Computed values

HSE run on sodium tetrahydroxyborate (P2_12_12_1) finished: calculated bandgap = 7.21 eV
r²SCAN run on Pd3Au4Zn2 (Immm) finished: bare intraband plasma frequency ħω_p = 6.57 eV, smallest eigenvalue of the unscreened plasma frequency tensor = 6.22 eV, localized surface plasmon resonance quality factor −ε1/ε2 at 633 nm = 0.64, αs (opaque sample) = 32 %, fraction of daylight transmitted by a 10-nm-thick film = 31 %, spectral width of the hyperbolic regime = 0.00 eV
r²SCAN run on PaUAs4 (P4mm) finished: As 4s electron count per atom (filled states) = 1.5, arsenic 4s band centre (filled states only, Fermi level at zero) = -10.58 eV, As 4p electron count per atom (filled states) = 3.3, arsenic 4p band centre (filled states only, Fermi level at zero) = -2.78 eV
r²SCAN run on Sc4AgAl3 (Pmmm) finished: bare intraband plasma frequency ħω_p = 3.34 eV, smallest eigenvalue of the unscreened plasma frequency tensor = 2.86 eV, lowest-energy plasmon = 13.63 eV, localized surface plasmon resonance quality factor −ε1/ε2 at 633 nm = 0.09, αs (opaque sample) = 44 %, fraction of daylight transmitted by a 10-nm-thick film = 24 %
r²SCAN run on CuSc2InS4 (Cmcm) finished: CBM effective mass = 0.73 mₑ
r²SCAN+rVV10 run on CsEuTaS4 (P2_1/m) finished: size of the Eu NMR quadrupolar coupling CQ = 189 MHz, position of the highest-frequency peak in the europium NQR spectrum = 53.5 MHz, electric field gradient (EFG) Vzz at tantalum nuclei = -11.6 ×10²¹ V/m², asymmetry parameter η of the Ta EFG tensor = 0.55, size of the Ta NMR quadrupolar coupling CQ = 891 MHz, position of the highest-frequency peak in the tantalum NQR spectrum = 185 MHz
r²SCAN+U+rVV10 run on KCuCoCl5 (C2/c) finished: ⟨V_Bader⟩(K) = 20.8 Å3, ⟨V_Bader⟩(Cu) = 11.1 Å3, ⟨V_Bader⟩(Co) = 12.7 Å3, ⟨V_Bader⟩(Cl) = 29.6 Å3
r²SCAN run on Pd2SnGe (Pmc21) finished: spectral width of the hyperbolic regime = 0.00 eV, average imaginary part of the interband relative permittivity (800–2500 nm) = 35